## CdZn<sub>2</sub>O<sub>3</sub> (I-4m2), (100)-oriented surface, thickness t = 5.0 Å
HISS results
calculated band gap: 2.88 eV

## ordered Ba<sub>1.5</sub>Sr<sub>0.5</sub>CuO<sub>3</sub> (C2)
r2SCAN results
density: 6.067 g/cm³
mean distance to the nearest neighbour: 2.157 Å
lattice constant a: 5.556 Å
lattice constant b: 12.89 Å
lattice constant c: 5.550 Å
β of the conventional cell: 95.72 °

## SnGeSi<sub>4</sub> (P3m1), neutral Si on the Sn site (Si<sub>Sn</sub>) (next to 3 Ge and 1 Si), 36 atoms per supercell
HSEsol results
density of states within about 0.4 eV of the Fermi level: 0.019 states/eV per atom

## Zr<sub>5</sub>NbC<sub>5</sub> (C2/m)
r2SCAN results
volume: 13.8 Å³/atom

## MnFe2Pt2Ni (P4/mmm), Al substituting for Fe (site 3 of 3), 1 in 16
MACE-MPA-0 (machine-learned potential) results
remark: not the ground state
substitution energy: -1.68 eV

## Co<sub>2</sub>Ni<sub>3</sub>Pt<sub>5</sub>Cu<sub>6</sub> (P1)
PBEsol results
energy of formation: -0.02 eV/atom

## monoclinic RbCdSbBr2Cl4 (C2, #5)
PBEsol results
mean electronic relative permittivity: 3.382
long-wavelength refractive index (mean over directions): 1.839

## CsInF3 (R-3)
SevenNet-l3i5 (machine-learned potential) results
energy of formation: -2.57 eV/atom

## MgZrNi<sub>2</sub> (Amm2)
PBEsol results
transverse speed of sound in a polycrystal: 2.462 km/s
elastic Debye temperature: 330.1 K

## BaSnS<sub>3</sub> (C2/m)
r2SCAN results
onset of strong absorption (10 per μm): 3.037 eV
reflectance at 589 nm: 18.81 %
refractive index at 589 nm: 2.532
extinction coefficient at 589 nm: 0.000
refractive index at 193 nm: 2.364
extinction coefficient at 193 nm: 1.666

## YZnPS, 2D sheet
HISS results
ionization energy: 7.13 eV

## Pt5S3Se6Te (P3m1), neutral Se vacancy (site 5 of 6), 45-atom cell, from the pure elements
HSE06+D3(BJ) results
remark: doubtful: it includes the strain energy of another functional's geometry
defect formation energy: 2.54 eV

## MnP-type PdGe (Pnma), (110) surface, 7.6 Å film
HSE06 results
calculated band gap: 0.00 eV

## AgCuNiSn (P2<sub>1</sub>/m), (010)-oriented surface, thickness t = 6.5 Å
LDA results
remark: doubtful
density of states within about 0.2 eV of the Fermi level: 0.476 states/eV per atom

## Zr<sub>2</sub>N<sub>2</sub>O (I4/mmm)
GAM results
remark: doubtful: it includes the strain energy of another functional's geometry
energy of formation: -1.64 eV/atom

## AgCu<sub>2</sub>SbSe<sub>4</sub> (I-42m), neutral Sb on the Se site (Sb<sub>Se</sub>), 32-atom supercell, elemental reference states
HSE06 results
remark: doubtful: it includes the strain energy of another functional's geometry
defect formation energy: 1.38 eV

## Ti<sub>2</sub>NbPd (P4/mmm), (110)-oriented surface, thickness t = 4.5 Å
PBEsol results
density of states within about 0.2 eV of the Fermi level: 1.668 states/eV per atom

## U4Co3PtSn2 (Amm2)
rVV10 results
density of states within about 0.4 eV of the Fermi level: 2.046 states/eV per atom
spin polarisation near the Fermi level: 58.67 %
largest spin moment on one atom: 1.529 μB

## ordered ZnSi<sub>0.25</sub>Ge<sub>0.75</sub>As<sub>2</sub> (C2)
MGGAC results
density of states within about 0.4 eV of the Fermi level: 0.047 states/eV per atom

## La<sub>2</sub>PtPd<sub>5</sub> (Pbam), neutral La vacancy (V<sub>La</sub>), 32-atom supercell, elemental reference states
SevenNet-l3i5 (machine-learned potential) results
defect formation energy: 4.48 eV

## HgMnF6 (R-3), neutral F vacancy, 32-atom cell
LDA results
net spin moment of the cell: 13 μB
largest spin moment on one atom: 3.759 μB

## HfMo3S4Te2Se2 (Cm)
PET-MAD-S 1.6 (machine-learned potential) results
shear modulus (Hill average): 19.89 GPa
Young's modulus (Hill average): 53.22 GPa
highest zone-centre vibration of the computed cell: 444.9 cm⁻¹
energy of mixing from Hf2S2TeSe and Mo2S2TeSe in the Imm2 structure: 46.24 meV/atom
Poisson's ratio (Hill average): 0.338
longitudinal speed of sound in a polycrystal: 3.593 km/s

## Mo2SeTe3, neutral Te vacancy (site 1 of 3) in a sheet, 36-atom cell
LDA results
remark: doubtful
work function: 4.65 eV

## CrMoAs<sub>2</sub> (Pmc2<sub>1</sub>), (110)-oriented surface, thickness t = 8.7 Å
PBEsol+DMFT results
largest lasting moment of a d shell in the paramagnet: 1.831 μB
largest instantaneous moment of a d shell: 2.617 μB